Simulation summary

Formula & Space group & Functional & Theoretical minimum direct band gap [eV] \\
\hline
NaLuMo2O8 & I-4 & DFT-r2SCAN & 3.44 \\
Na2TcO4 & Fd-3m & DFT-HSE06 & 1.47 \\